{"compound": "HfO2", "space_group": "Pca21", "system": "F on O's site next to N on O's site, charge +1, spin 1/2, on the O site with 3 Hf at a mean 2.10 Å and the O site with 3 Hf at a mean 2.10 Å, about C1 symmetry, nucleus: O with 4 Hf at 2.12 to 2.24 Å, 2.79 Å from the atom with the most spin", "method": "r2SCAN on HSE06 geometries", "remark": "the electron may be partly the host's own; in a test radical the isotropic part was over 25% off the all-electron value", "¹⁷O Fermi contact term [MHz]": -10.8, "electron–nuclear dipolar coupling constant T for ¹⁷O (A∥ = A_iso + 2T) [MHz]": -4.38}